Simulation summary

| Crystal | System | Functional | Quadrupole coupling eQVzz/h of ¹⁴N [MHz] | Net spin on the atom (in its Voronoi cell) [electrons] |
|---|---|---|---|---|
| AlN | C_N–Zr_Al complex, charge -1, spin 1/2, about Cs symmetry, nucleus: N with 3 Al at 1.84 to 1.88 Å and 1 Zr at 2.09 Å, 2.09 Å from the atom with the most spin, mean of 2 alike | DD-PBE0 on HSE06 geometries | -1.00 | 0.045 |